Calculated properties

[HSE06] C [Fd-3m], B on C's site next to B on C's site, in its lowest form at each charge: relaxation volume ΔV_rel of the 0 charge state = 4.3 Å³, formation energy sensitivity to equibiaxial tensile strain in the (001) plane for the defect with charge 0, ∂E_form/∂ε = -223 meV/%, strain derivative of the defect formation energy for uniaxial stress along [110] (tensile strain positive), charge state 0, minimum over defect orientations = -137 meV/%, strain derivative of the defect formation energy for uniaxial stress along [110] (tensile strain positive), charge state 0, maximum over defect orientations = -84 meV/%
[LAK] interstitial N in a stack of monoclinic HfO2(010) between W(110) electrodes with 5.6 more O per nm², interface #1, 1.7 Å from the electrode's outermost atomic layer, 9.4×10¹³/cm² (remark: one site in one model; the defect moves or rebonds away from this site): Bader electrons gained by the electrode from the defect = -1.37, Bader partial charge of N = -1.62 e
[r2SCAN] alpha-quartz silica, O vacancy, ground-state structure at each charge state q (remark: not checked against measurements): min eig(P_ij), elastic dipole tensor, q = +2, E_F − E_VBM = 0 (positive for expansion) = -4.3 eV, P_2 (principal elastic dipole components ordered P_1 ≤ P_2 ≤ P_3, positive = expansive), q = +2, E_F = E_VBM = -0.9 eV, largest principal elastic dipole component, q = +2, Fermi level referenced to and set at the VBM (positive sign for lattice dilation) = 3.2 eV
[r2SCAN+rVV10] unsupported (110) slab of rutile GeO2 (space group P42/mnm) containing 4 cation layers, 2×1 supercell, 2 × (NH substituted for O) per 36 Å² cell on each surface (remark: the same calculation in HSE06 missed its lab check; sensitive to the arrangement of H; the k-mesh can miss a band edge): E_vac − E_VBM(bulk) averaged over both surfaces = 6.42 eV
[transition-state theory on optB88-vdW//r2SCAN+rVV10] TiN(111) with a full monolayer of O at the next-layer N lattice sites and 1/3 ML H bonded to O, reaction O-H* + RuCp2 → O-Ru(C5H5)* + CpH (RuCp2 = bis(cyclopentadienyl)ruthenium), lateral cell area 0.93 nm², under 10 Pa of gas (remark: r2SCAN+rVV10 missed its lab check on sticking probabilities; the path was followed in a higher electronic state): log10 of the net rate per site in s⁻¹ at 150 °C, ignoring competing reactions = -14.1, log10 of the net rate per site in s⁻¹ at 250 °C, ignoring competing reactions = -11.3, log10 of the net rate per site in s⁻¹ at 350 °C, ignoring competing reactions = -9.4, log10 of the net rate per site in s⁻¹ at 450 °C, ignoring competing reactions = -8.0
[r2SCAN+rVV10] substrate-free ZrO2 film 6 cation layers thick, cut parallel to the (001) plane of the tetragonal P42/nmc crystal, both surfaces with 2 × (2 F in place of one O) per 26 Å² cell each, indexed to a 3.6 Å × 3.6 Å × 5.2 Å cell (remark: not checked against measurements): energy of the uncleaved crystal above the bulk monoclinic phase (space group P21/c) = 60.9 meV per cation
[optB88-vdW//rev-vdW-DF2] the reaction Al(C2H5)(Cp)* → Al(Cp)* + C2H5* on Al-terminated θ-CuAl2(001) (remark: this method puts whole depositions too far uphill; a bond is so stretched that an adsorbate may be little more than its pieces): Δ_rE for separately adsorbed species = 0.03 eV
[HSE06-D3//r2SCAN+rVV10] InMe3 adsorbed on chlorinated monoclinic HfO2(-111), with 2.3 terminal Cl and 6.9 bridging Cl per nm², adsorbed as the whole molecule, 0.76 per square nanometre (remark: not checked against measurements; at best metastable, as a reacted form is lower in r2SCAN+rVV10): adsorption energy (negative if bound) = -0.70 eV